First-principles data

When F atom loss from gaseous SO<sub>2</sub>F<sub>2</sub> to form SO<sub>2</sub>F is calculated with r2SCAN-D4//ωB97X-D3(BJ) (remark: not checked against measurements), the bond dissociation energy at 0 K is 4.36 eV.
We ran ωB97M-V//ωB97X-D3(BJ) on I atom loss from gaseous SiH<sub>2</sub>I<sub>2</sub> to form SiH<sub>2</sub>I (remark: not checked against measurements) and found that its bond dissociation energy at 0 K is 3.04 eV.
When the gas-phase dissociation Ge(CH2tBu)Cl3 → Ge(CH2tBu)Cl2 + Cl is calculated with B2GP-PLYP-D3(BJ)//ωB97X-D3(BJ) (remark: not checked against measurements), the bond dissociation energy at 0 K is 3.95 eV.
When the gas-phase dissociation MgEt(NH2) → Mg(NH2) + C2H5 is calculated with B2GP-PLYP-D3(BJ)//ωB97X-D3(BJ) (remark: not checked against measurements), the bond dissociation energy at 0 K is 2.35 eV.
When the gas-phase dissociation SiBr2I2 → SiBr2I + I is calculated with ωB97M-V//ωB97X-D3(BJ) (remark: not checked against measurements), the bond dissociation energy at 0 K is 2.88 eV.
We ran PBE0-D3(BJ)//ωB97X-D3(BJ) on the gas-phase dissociation InMe(OH2) → In(OH2) + CH3 (remark: not checked against measurements) and found that its bond dissociation energy at 0 K is 2.23 eV.
We ran PBE0-D3(BJ)//ωB97X-D3(BJ) on the gas-phase dissociation InMe2(NHtBu) → InMe(NHtBu) + CH3 (remark: not checked against measurements) and found that its bond dissociation energy at 0 K is 2.63 eV.
When H atom loss from gaseous GeHF to form GeF is calculated with ωB97M-V//ωB97X-D3(BJ) (remark: not checked against measurements), the bond dissociation energy at 0 K is 2.81 eV.
We ran B2GP-PLYP-D3(BJ)//ωB97X-D3(BJ) on the dissociation of gaseous ReCl into Re and Cl atoms (remark: not checked against measurements; includes a large, rough spin-orbit shift; a ground state's spin is unsure) and found that its bond dissociation energy at 0 K is 3.34 eV.
We ran PBE0-D3(BJ)//ωB97X-D3(BJ) on the gas-phase dissociation SbF4 → SbF3 + F (remark: not checked against measurements) and found that its bond dissociation energy at 0 K is 1.66 eV.
When the gas-phase dissociation AlMe(tBu) → AlMe + tBu is calculated with B2GP-PLYP-D3(BJ)//ωB97X-D3(BJ) (remark: not checked against measurements), the bond dissociation energy at 0 K is 1.33 eV.
When the gas-phase dissociation SiClBr2I → SiClBrI + Br is calculated with B2GP-PLYP-D3(BJ)//ωB97X-D3(BJ) (remark: not checked against measurements), the bond dissociation energy at 0 K is 3.70 eV.
We ran PBE0-D3(BJ)//ωB97X-D3(BJ) on the gas-phase dissociation Hf(NH2)4 → Hf(NH2)3 + NH2 (remark: not checked against measurements) and found that its bond dissociation energy at 0 K is 4.41 eV.
When In–SiH<sub>3</sub>O bond cleavage in gas-phase In(OSiH<sub>3</sub>) is calculated with ωB97M-V//ωB97X-D3(BJ) (remark: not checked against measurements), the bond dissociation energy at 0 K is 4.38 eV.
When the gas-phase dissociation Se(OMe) → Se + OCH3 is calculated with B2GP-PLYP-D3(BJ)//ωB97X-D3(BJ) (remark: not checked against measurements), the bond dissociation energy at 0 K is 2.36 eV.
When the gas-phase dissociation Ir(MeCp)2 → Ir(MeCp) + MeCp is calculated with PBE0-D3(BJ)//ωB97X-D3(BJ) (remark: not checked against measurements), the bond dissociation energy at 0 K is 4.60 eV.
We ran r2SCAN-D4//ωB97X-D3(BJ) on the gas-phase dissociation InHEt2 → InHEt + C2H5 (remark: not checked against measurements) and found that its bond dissociation energy at 0 K is 2.16 eV.
When the gas-phase dissociation ZnMe(OMe) → ZnMe + OCH3 is calculated with B2GP-PLYP-D3(BJ)//ωB97X-D3(BJ) (remark: not checked against measurements), the bond dissociation energy at 0 K is 3.73 eV.
We ran B2GP-PLYP-D3(BJ)//ωB97X-D3(BJ) on the gas-phase dissociation C5Me5 → C10H14 (SMILES C=C1C(C)=C(C)C(C)=C1C) + H (parent molecule: pentamethylcyclopentadienyl radical) (remark: not checked against measurements) and found that its bond dissociation energy at 0 K is 2.06 eV.
When the gas-phase dissociation CNMe → CN + CH3 (parent molecule: methyl isocyanide) is calculated with CCSD(T)//ωB97X-D3(BJ) (remark: not checked against measurements), the bond dissociation energy at 0 K is 4.16 eV.
When the gas-phase dissociation SnMe3(NMe2) → SnMe2(NMe2) + CH3 is calculated with ωB97M-V//ωB97X-D3(BJ) (remark: not checked against measurements), the bond dissociation energy at 0 K is 2.83 eV.
When the gas-phase dissociation isoprene → CH2CHC(CH2)2 + H (parent molecule: 2-methyl-1,3-butadiene) is calculated with r2SCAN-D4//ωB97X-D3(BJ) (remark: not checked against measurements), the bond dissociation energy at 0 K is 3.58 eV.
When the gas-phase dissociation SiO2 → SiO + O is calculated with ωB97M-V//ωB97X-D3(BJ) (remark: not checked against measurements), the bond dissociation energy at 0 K is 4.24 eV.
When the gas-phase dissociation MoBr3 → MoBr2 + Br is calculated with ωB97M-V//ωB97X-D3(BJ) (remark: not checked against measurements), the bond dissociation energy at 0 K is 3.19 eV.
When F atom loss from gaseous TiF<sub>2</sub>Cl to form TiFCl is calculated with PBE0-D3(BJ)//ωB97X-D3(BJ) (remark: not checked against measurements), the bond dissociation energy at 0 K is 6.12 eV.
We ran PBE0-D3(BJ)//ωB97X-D3(BJ) on H atom loss from gaseous C<sub>2</sub>H<sub>5</sub>I to form CH<sub>3</sub>CHI (parent molecule: iodoethane) (remark: not checked against measurements) and found that its bond dissociation energy at 0 K is 4.01 eV.
We ran B2GP-PLYP-D3(BJ)//ωB97X-D3(BJ) on the gas-phase dissociation WBr → W + Br (remark: not checked against measurements; a ground state's spin is unsure) and found that its bond dissociation energy at 0 K is 3.75 eV.
When the gas-phase dissociation Mo(MeCp)(CO)(NO) → Mo(MeCp)(CO) + NO is calculated with PBE0-D3(BJ)//ωB97X-D3(BJ) (remark: not checked against measurements; a ground state's spin is unsure), the bond dissociation energy at 0 K is 3.35 eV.
We ran ωB97M-V//ωB97X-D3(BJ) on the gas-phase dissociation SbCl3(PH3) → SbCl3 + PH3 (remark: not checked against measurements) and found that its bond dissociation energy at 0 K is 0.15 eV.
We ran PBE0-D3(BJ)//ωB97X-D3(BJ) on the reaction CH<sub>2</sub>=NH(g) → H<sub>2</sub>CN(g) + H(g) (parent molecule: methanimine) (remark: not checked against measurements) and found that its bond dissociation energy at 0 K is 3.57 eV.
When the YCl<sub>3</sub> + CO dissociation channel of the isolated YCl<sub>3</sub>(CO) molecule is calculated with CCSD(T)//ωB97X-D3(BJ) (remark: not checked against measurements), the bond dissociation energy at 0 K is 0.61 eV.
We ran r2SCAN-D4//ωB97X-D3(BJ) on the gas-phase dissociation Rh(EtCp)(CO)2 → Rh(EtCp)(CO) + CO (remark: not checked against measurements; a ground state's spin is unsure) and found that its bond dissociation energy at 0 K is 2.56 eV.